formula  case  functional  remark  solute segregation energy, referenced to a substitutional site in bulk CuAl2 (negative values favour segregation) [eV]
Cl at a Cu site of the [001] Σ5 (310) symmetric tilt grain boundary in θ-CuAl2  replacing copper 1.1 Å from the grain-boundary plane, one solute atom for every 0.91 nm²  r2SCAN meta-GGA  not checked against measurements; the solute relaxes over 1 Å off that site  -0.62